At the r²SCAN on HSE06 geometries level, Co on In's site in bixbyite In2O3 (space group Ia-3) (charge 0, spin 2, on the In site with 6 O at a mean 2.18 Å, about S6 symmetry, nucleus: In with 6 O at 2.13 to 2.24 Å, 3.81 Å from the atom with the most spin, mean of 6 alike) (remark: the isotropic part lacks core polarization) shows a ¹¹⁵In isotropic hyperfine constant of -1.44 MHz and an axial hyperfine parameter b for indium-115 (with A∥ = a + 2b) of 0.75 MHz.